1. Ti2ZnGa in P4/mmm: DFT-PBEsol Debye temperature derived from elastic moduli 409.5 K
2. hexagonal HfLiZn in P-6m2, No. 187: DFT-PBEsol Debye temperature derived from elastic moduli 290.5 K
3. hexagonal CaZnOTe in P6<sub>3</sub>mc, No. 186: DFT-PBEsol Debye temperature derived from elastic moduli 279.4 K
4. cubic Pd<sub>2</sub>AlSn<sub>3</sub> in Pn-3m, No. 224: DFT (r2SCAN) Debye temperature derived from elastic moduli 226.6 K